DFT results

At the HSE06+D3(BJ) level, a dangling bond on twofold Hf-coordinated O with H added near the interface between amorphous HfO2 and a MoS2 monolayer (a-HfO2 side of interface 2, d = 1.2 Å) (remark: one site in one model; shallow levels aren't counted; a lower structure may be missing) shows a stable charge across the gap of monolayer MoS2 of 0.00 e.

According to HSE06+D3(BJ), the H interstitial near the amorphous Al2O3/monolayer MoS2 interface (depth 0.4 Å in 1L-MoS2 (from interface 1), 1 O neighbours at q = +1, 1 S neighbours at q = -1) (remark: one site in one model; shallow levels aren't counted; its depth differs with its charge) has a stable charge across the gap of monolayer MoS2 of 1 e.